{"formula": "CdZnO2", "sg": "Pmmm", "xc": "DFT-PBEsol", "remark": "doubtful", "density of states within about 0.4 eV of the Fermi level [states/eV per atom]": 0.032}
{"formula": "Hf2SSeTe2", "sg": "P3m1", "xc": "optB88-vdW", "density of states within about 0.4 eV of the Fermi level [states/eV per atom]": 0.183}
{"formula": "trigonal Cu2Al3", "sg": "P-3m1", "case": "neutral Cu_i defect, simulation box of 45 atoms", "xc": "DFT (LDA)", "density of states within about 0.4 eV of the Fermi level [states/eV per atom]": 0.262}
{"formula": "monoclinic CuAl7", "sg": "C2/m", "case": "neutral V_Al defect (site 4 of 4), simulation box of 32 atoms", "xc": "DFT (r2SCAN)", "density of states within about 0.4 eV of the Fermi level [states/eV per atom]": 0.359}
{"formula": "RuIrSi2", "sg": "P4/mmm", "case": "In substituting for Ir, 1 in 8", "xc": "DFT (r2SCAN)", "remark": "doubtful: the cell's symmetry or starting geometry may have kept it from a lower structure", "density of states within about 0.4 eV of the Fermi level [states/eV per atom]": 0.622}
{"formula": "cubic CuTi2S4", "xc": "DFT (r2SCAN)", "remark": "doubtful", "density of states within about 0.4 eV of the Fermi level [states/eV per atom]": 0.442}
{"formula": "hcp Hf", "sg": "P63/mmc", "case": "Zr substituting for Hf, 1 in 36", "xc": "SCAN", "density of states within about 0.4 eV of the Fermi level [states/eV per atom]": 0.816}
{"formula": "AgIn3", "sg": "P63/mmc", "case": "Mn substituting for Ag, 1 in 6", "xc": "DFT-PBEsol", "density of states within about 0.4 eV of the Fermi level [states/eV per atom]": 0.467, "spin polarisation near the Fermi level [%]": -12.72, "net spin moment of the cell [μB]": 3.622, "largest spin moment on one atom [μB]": 3.650}
{"formula": "monoclinic ordered W0.25Mo0.75N", "sg": "Cm", "xc": "PW91", "density of states within about 0.4 eV of the Fermi level [states/eV per atom]": 0.382}
{"formula": "rhombohedral Ni3Au3Sn2", "sg": "R-3m", "case": "Zn_Au defect (8-fold site), x_Zn = 8.33%", "xc": "vdW-DF-cx", "density of states within about 0.4 eV of the Fermi level [states/eV per atom]": 0.484}
{"formula": "tetragonal Fe3CoNi2", "sg": "P4/mmm", "case": "Ru_Fe defect (next to 4 Fe and 8 Ni), +1% equibiaxial strain parallel to (001), Ru doping level 16.7%", "xc": "DFT (r2SCAN)", "density of states within about 0.4 eV of the Fermi level [states/eV per atom]": 0.792, "spin polarisation near the Fermi level [%]": -57.04, "net spin moment of the cell [μB]": 22.28, "largest spin moment on one atom [μB]": 3.050}
{"formula": "tetragonal MoGeSi", "sg": "I4mm", "case": "neutral C_i defect, simulation box of 27 atoms", "xc": "DFT (LDA)", "density of states within about 0.4 eV of the Fermi level [states/eV per atom]": 0.242}
{"formula": "orthorhombic CoNi3Si8", "sg": "Cmmm", "case": "Ru_Ni defect (site 1 of 2), 1/6 substitution", "xc": "DFT-PBEsol", "density of states within about 0.4 eV of the Fermi level [states/eV per atom]": 0.223}
{"formula": "monoclinic ordered WAsI0.75Br0.25", "sg": "Pm", "xc": "r2SCAN+D3(BJ)", "density of states within about 0.4 eV of the Fermi level [states/eV per atom]": 0.422, "energy of mixing from WAsI and WAsBr in the Pm structure [meV/atom]": -9.098}
{"formula": "rhombohedral Ba3Al3Si2Ge", "sg": "R32", "xc": "DFT (r2SCAN)", "density of states within about 0.4 eV of the Fermi level [states/eV per atom]": 0.484, "energy of mixing from BaAlGe and BaAlSi in the P-6m2 structure [meV/atom]": -0.403}
{"formula": "monoclinic PbGe2Si3C3Sn3", "sg": "Cm", "xc": "DFT (LDA)", "density of states within about 0.4 eV of the Fermi level [states/eV per atom]": 0.234}
{"formula": "rhombohedral NiCoO2", "sg": "R-3m", "case": "Bi_Co defect, 1/7 substitution", "xc": "TPSS", "density of states within about 0.4 eV of the Fermi level [states/eV per atom]": 0.460, "spin polarisation near the Fermi level [%]": -27.26, "net spin moment of the cell [μB]": 4.621, "largest spin moment on one atom [μB]": 0.823}
{"formula": "TaInSe2", "sg": "P-6m2", "case": "Ga substituting for In, 25% Ga", "xc": "DFT (r2SCAN)", "density of states within about 0.4 eV of the Fermi level [states/eV per atom]": 0.377}
{"formula": "RuIrPtNiAl4", "sg": "Pmmm", "case": "Au substituting for Pt, 1 in 4", "xc": "DFT-PBEsol", "density of states within about 0.4 eV of the Fermi level [states/eV per atom]": 0.356}
{"formula": "tetragonal Fe5Co4Pt", "sg": "P4/mmm", "case": "Ni_Co defect (13-fold site), x_Ni = 25%", "xc": "LAK", "density of states within about 0.4 eV of the Fermi level [states/eV per atom]": 0.478, "spin polarisation near the Fermi level [%]": -51.38, "net spin moment of the cell [μB]": 21.61, "largest spin moment on one atom [μB]": 3.202}
{"formula": "monoclinic Sn4GeSi4C3", "sg": "Cm", "xc": "DFT-PBE", "density of states within about 0.4 eV of the Fermi level [states/eV per atom]": 0.152}
{"formula": "γ-TiCu", "sg": "P4/nmm", "case": "neutral Ti-on-Cu antisite, 32-atom cell", "xc": "DFT-PBEsol", "density of states within about 0.4 eV of the Fermi level [states/eV per atom]": 0.785}
{"formula": "tetragonal Ba3HfNb2O9", "sg": "P4/mmm", "xc": "DFT (r2SCAN)", "density of states within about 0.4 eV of the Fermi level [states/eV per atom]": 0.179}
{"formula": "rhombohedral ordered InAs0.25Sb0.75", "sg": "R3m", "case": "neutral V_Sb defect (site 3 of 3), simulation box of 32 atoms", "xc": "DFT-PBE", "remark": "doubtful", "density of states within about 0.4 eV of the Fermi level [states/eV per atom]": 0.156}
{"formula": "hexagonal YGa2", "sg": "P6/mmm", "case": "neutral V_Y defect, simulation box of 24 atoms", "xc": "DFT-PBEsol", "density of states within about 0.4 eV of the Fermi level [states/eV per atom]": 0.491}
{"formula": "delafossite PtCoO2", "case": "Fe_Co defect, with 14.3% iron and -2.25% equibiaxial strain parallel to (0001) in the ordered crystal's frame", "xc": "DFT-PBE", "density of states within about 0.4 eV of the Fermi level [states/eV per atom]": 0.348, "spin polarisation near the Fermi level [%]": -31.98, "net spin moment of the cell [μB]": 0.673, "largest spin moment on one atom [μB]": 0.698}
{"formula": "PtNiSi", "sg": "I-4m2", "xc": "DFT-PBE", "density of states within about 0.4 eV of the Fermi level [states/eV per atom]": 0.434}
{"formula": "monoclinic Ti5CP4", "sg": "C2/m", "case": "neutral V_Ti defect (site 3 of 3), simulation box of 30 atoms", "xc": "DFT-PBEsol", "density of states within about 0.4 eV of the Fermi level [states/eV per atom]": 0.460}
{"formula": "cubic iron(II,III) oxide (Fe3O4)", "sg": "F-43m", "case": "Al_Fe defect (site 1 of 3), 1/12 substitution", "xc": "DFT-PBEsol", "density of states within about 0.4 eV of the Fermi level [states/eV per atom]": 0.652, "spin polarisation near the Fermi level [%]": -42.04, "net spin moment of the cell [μB]": 30.77, "largest spin moment on one atom [μB]": 3.500}
{"formula": "rhombohedral Zr2CSe", "sg": "R-3m", "case": "Pb_Zr defect, 1/14 substitution", "xc": "DFT-PBE", "density of states within about 0.4 eV of the Fermi level [states/eV per atom]": 0.297}
{"formula": "monoclinic tungsten monoboride (WB)", "sg": "C2/c", "case": "neutral V_W defect, simulation box of 32 atoms", "xc": "DFT (r2SCAN)", "density of states within about 0.4 eV of the Fermi level [states/eV per atom]": 0.307}
{"formula": "D022 titanium trialuminide", "xc": "DFT-PBEsol", "density of states within about 0.4 eV of the Fermi level [states/eV per atom]": 0.443}